1. MgPtO3 (space group R-3): r2SCAN K0 177 GPa
2. ordered PtSe0.25S0.75 (space group P-4m2, tetragonal): r2SCAN K0 137 GPa
3. TiRh4 (space group I4/m, tetragonal): r2SCAN K0 253 GPa
4. Zr2RhCu (space group Fm-3m): r2SCAN K0 150 GPa
5. Rh4Ge3Sb (space group Pm, monoclinic): r2SCAN K0 166 GPa
6. Sc3Sb2Te (space group P-3m1): r2SCAN K0 68 GPa
7. 1T-Gd2CCl2: r2SCAN+rVV10 K0 40 GPa
8. NaRhTe2 (space group P-3m1): r2SCAN+rVV10 K0 51 GPa
9. Mg2IrGa (space group P6_3/mmc, hexagonal): r2SCAN K0 104 GPa
10. Nd2TeS2 (space group P-3m1, trigonal): r2SCAN+rVV10 K0 63 GPa
11. ZrFeSi (space group Pnma, orthorhombic): r2SCAN K0 152 GPa
12. ordered MgSe0.5S0.5 (space group P-4m2, tetragonal): r2SCAN K0 54 GPa
13. Cu2ZnGeTe3Se (space group Cm): r2SCAN+rVV10 K0 60 GPa
14. TbPdSn (space group Pnma): r2SCAN K0 101 GPa
15. NaCdVO4 (space group Cmcm, orthorhombic): r2SCAN K0 91 GPa
16. ScTiGe4 (space group Amm2, orthorhombic): r2SCAN+rVV10 K0 102 GPa
17. G-phase Cr6Ni16Si7: r2SCAN K0 187 GPa
18. TiNbN2 (space group P4/mmm): r2SCAN K0 312 GPa
19. Ni2Si (space group Pnma, orthorhombic): LDA K0 235 GPa; vs experiment: bulk modulus = 147 GPa (orthorhombic Pbnm, x-ray diffraction)
20. ZrCoZn (space group Imma, orthorhombic): r2SCAN K0 123 GPa
21. RbNa2Ag3P2 (space group R-3m, rhombohedral): r2SCAN+rVV10 K0 37 GPa
22. Bi3Cd5O12 (space group R-3, rhombohedral): r2SCAN K0 118 GPa
23. ScTi15N8 (space group Imm2, orthorhombic): r2SCAN K0 210 GPa
24. MnFe3Al4 (space group I4/mmm): r2SCAN K0 117 GPa
25. Gd4O4(BO3)Cl (space group P2_1/c, monoclinic): r2SCAN K0 115 GPa
26. BaNiTeO6 (space group P312, trigonal): r2SCAN K0 106 GPa
27. Ba2SrPd (space group Immm, orthorhombic): r2SCAN K0 13 GPa
28. TiAl2 (space group P63/mmc): r2SCAN K0 122 GPa
29. R-Nb2O5: r2SCAN K0 159 GPa
30. NiGe (space group P4/nmm, tetragonal): r2SCAN K0 150 GPa
31. CsPr2Ag3Te5 (space group Cmcm): r2SCAN+rVV10 K0 36 GPa
32. rock-salt ZrS (space group Fm-3m): r2SCAN K0 141 GPa